{"compound": "tetragonal Zr2Pt2GaSb", "space_group": "#122", "method": "PET-OMat-S (machine-learned potential)", "G_Hill [GPa]": 61.52, "Hill-averaged Young's modulus [GPa]": 160.3, "elastic constant C11 [GPa]": 206.5, "elastic constant C12 [GPa]": 102.3, "elastic constant C13 [GPa]": 100.5, "elastic constant C33 [GPa]": 201.4}
{"compound": "CsRbHfCl6", "space_group": "F-43m", "method": "MACE-MPA-0 (machine-learned potential)", "G_Hill [GPa]": 5.18, "Hill-averaged Young's modulus [GPa]": 13.01, "Γ-point frequency of the computational cell's topmost phonon branch [cm^-1]": 309.8, "E_mix (ref. Rb2HfCl6 and Cs2HfCl6, both R-3) [meV per atom]": 1.702, "VRH Poisson's ratio": 0.257, "longitudinal wave velocity of the polycrystalline aggregate [km/s]": 2.160}
{"compound": "cubic HfNiCuAl", "space_group": "#216", "method": "MACE-MPA-0 (machine-learned potential)", "G_Hill [GPa]": 49.43, "Hill-averaged Young's modulus [GPa]": 133.7, "elastic constant C11 [GPa]": 187.7, "elastic constant C12 [GPa]": 132.1, "elastic constant C44 [GPa]": 72.65, "VRH Poisson's ratio": 0.352}
{"compound": "orthorhombic La2Co3AgSi4", "space_group": "#21", "method": "SevenNet-0 (machine-learned potential)", "G_Hill [GPa]": 34.82, "Hill-averaged Young's modulus [GPa]": 94.75, "Γ-point frequency of the computational cell's topmost phonon branch [cm^-1]": 354.9, "VRH Poisson's ratio": 0.360, "longitudinal wave velocity of the polycrystalline aggregate [km/s]": 4.928, "transverse wave speed cT in a polycrystalline solid [km/s]": 2.303}
{"compound": "tetragonal Ti2Pt2GeSi", "space_group": "#115", "method": "SevenNet-l3i5 (machine-learned potential)", "G_Hill [GPa]": 39.71, "Hill-averaged Young's modulus [GPa]": 109.5, "elastic constant C11 [GPa]": 209.6, "elastic constant C12 [GPa]": 111.2, "elastic constant C13 [GPa]": 130.2, "elastic constant C33 [GPa]": 184.1}
{"compound": "tetragonal Ba2CdWO6", "space_group": "#87", "method": "PBEsol", "G_Hill [GPa]": 37.80, "Hill-averaged Young's modulus [GPa]": 103.5, "elastic constant C11 [GPa]": 198.7, "elastic constant C12 [GPa]": 87.05, "elastic constant C13 [GPa]": 100.7}
{"compound": "orthorhombic CoAg5", "space_group": "#65", "method": "PET-OMat-S (machine-learned potential)", "remark": "not the ground state", "G_Hill [GPa]": 24.82, "Hill-averaged Young's modulus [GPa]": 68.69, "VRH Poisson's ratio": 0.384, "longitudinal wave velocity of the polycrystalline aggregate [km/s]": 3.659, "transverse wave speed cT in a polycrystalline solid [km/s]": 1.588, "elastic Debye temperature θD [K]": 208.4}
{"compound": "monoclinic KTlPdCl3Br", "space_group": "#6", "method": "LC-ωPBE+SOC", "G_Hill [GPa]": 7.20, "Hill-averaged Young's modulus [GPa]": 18.23, "Γ-point frequency of the computational cell's topmost phonon branch [cm^-1]": 339.9, "E_mix (ref. Tl2PdCl3Br and K2PdCl3Br, both Amm2) [meV per atom]": 0.595, "VRH Poisson's ratio": 0.266, "longitudinal wave velocity of the polycrystalline aggregate [km/s]": 2.381}